DFT results

CrN in #225, on the lattice of NbN by PBE → magnetization M 1.5 Bohr magnetons per atom